{"compound": "Ga4Al4P5As3", "space_group": "Pmm2", "method": "LDA", "calculated largest gap near E_F [eV]": 1.272, "calculated E_gap (HOMO-LUMO) [eV]": 1.272}
{"compound": "Ru5Pt3", "space_group": "Cmm2", "system": "neutral antisite platinum on the ruthenium sublattice (next to 5 Pt and 7 Ru), Ru-rich limit, 32-atom supercell", "method": "r²SCAN", "E_f [eV]": -0.3}
{"compound": "SrRu2O6", "space_group": "P-31m", "system": "carbon incorporated on the oxygen sublattice, x_C = 16.7%", "method": "HSE06", "remark": "doubtful: the cells may be in different spin or electronic states, so their differences needn't come from the stated change", "calculated E_gap (HOMO-LUMO) [eV]": 0.421}
{"compound": "CaAgTeF", "space_group": "P4/nmm", "method": "SOGGA", "remark": "doubtful", "hole effective mass m_h* harmonically averaged over directions [m_0]": 0.397}